Computed values

amorphous HfO2 with 6.7 OH groups/nm², W atom (bonded to 6 Cl, and to O of the surface) of intact adsorbed WCl6, coverage 0.84 × 10¹⁴ cm⁻²
functional: r2SCAN ΔSCF on r2SCAN+rVV10 geometries
remark: not checked against measurements; one small patch, and a learned potential made the glass; at best metastable, as a reacted form is lower; a bond of the surface opens; less sure for a transition metal in a compound
ΔBE_initial(W 4f7/2) vs. W bonded to 6 Cl in WCl6(g): -1.95 eV